Computed values

Task: estimate the hybrid DFT (HSE06) result for Pd on Ti's site in rutile TiO2 (P42/mnm) (charge -1, spin 1/2, about D2h symmetry, nucleus: Ti with 6 O at 1.88 to 2.01 Å, 2.91 Å from the atom with the most spin, mean of 2 alike) (remark: not checked against measurements).
Answer: C$_{Q}$(⁴⁷Ti) 21.6 MHz and quadrupole asymmetry parameter 0.66

Task: estimate the r2SCAN on HSE06 geometries result for the F-Ti pair (F$_{O}$–Ti$_{Zr}$) in monoclinic zirconia (P2$_{1}$/c, no. 14) (charge 0, spin 1/2, on the O site with 3 Zr at a mean 2.09 Å, about C1 symmetry, nucleus: Ti with 6 O at 2.03 to 2.27 Å and 1 F at 2.14 Å, part of the defect and with the most spin) (remark: not checked against measurements).
Answer: C$_{Q}$(⁴⁷Ti) 47.4 MHz

Task: estimate the DD-PBE0 on HSE06 geometries result for the Ti-vacancy pair (Ti$_{Mg}$–Vac$_{O}$) in MgO (magnesium oxide) (charge -1, spin 3/2, about C4v symmetry, nucleus: Ti with 5 O at 2.23 to 2.36 Å, part of the defect and with the most spin) (remark: not checked against measurements).
Answer: C$_{Q}$(⁴⁷Ti) 17.7 MHz